DFT results

Crystal; System; Theory; Lowest Hirshfeld spin population on one ethyl ligand; Highest Hirshfeld spin population on one ethyl ligand
gaseous SiHEt3⁺; doublet, cation of: triethylsilane; ωB97X-D3(BJ); 0.05; 0.69
gaseous SnH2Et2⁺; doublet, cation of: diethyldihydridotin; ωB97X-D3(BJ); 0.05; 0.72